Simulation summary

Within B1WC, β-KrF2 (space group P42/mnm) (at 4 GPa) is found to have a computed bandgap energy of 4.53 eV.

Zn₄Cd₄Se₇Te (space group Pmm2, No. 25) (applied [001]–[100] shear of +1.5%) was studied in HSE06, where its computed bandgap energy equals 1.60 eV.

Within HSE06, Hg₃Cd₂S₅ (space group R3m, No. 160) (-1.2% strain applied along the [11̄00] axis) is found to have a computed bandgap energy of 0.92 eV.

Within TASK, Zn₂GeSiP₄ (space group I4̄, No. 82) is found to have a computed bandgap energy of 1.70 eV.

WHfO₅ (space group Cm, No. 8) (same cell size and shape as TiWO₅) was studied in HSE06, where its computed bandgap energy equals 1.88 eV.

Within M06-HF, HfPb₂O₄ (space group I4/mmm, No. 139) (at 12 gigapascals) is found to have a computed bandgap energy of 8.96 eV.

Within HSE06, Mg₂SeTe (space group Pmn2₁, No. 31) (ordered, space group Pm, 50% unlike pairs) (remark: doubtful: a label or description may not fit the structure that was computed) is found to have a computed bandgap energy of 2.83 eV.

Within DD-r²SCANH, C₃H₉ISn (space group P2₁/m, No. 11) is found to have a computed bandgap energy of 6.64 eV.

Within r2SCAN, Pd₃Hf₅ (space group P4/mmm, No. 123) is found to have a computed bandgap energy of 0.00 eV.

SnInSc (space group Cmcm, No. 63) was studied in r2SCAN, where its computed bandgap energy equals 0.00 eV.

Within MS-PBEl, SnSc₂BaO₆ (space group P4/mmm, No. 123) is found to have a computed bandgap energy of 0.00 eV.

SnTi₂HfS₈ (space group P3m1, No. 156) (at 2 gigapascals) was studied in HSE06+D3, where its computed bandgap energy equals 1.09 eV.